First-principles data

Measurements on Sb2Se1.5Te1.5 (alloy) find an optical gap of 0.09 eV (optical properties). DFT-LDA gives Sb$_{4}$Se$_{3}$Te$_{3}$ in Pm, no. 6 a theoretical band gap of 0.24 eV.
PW91 predicts that WMoN2 in P-3m1 has a theoretical band gap of 0.00 eV.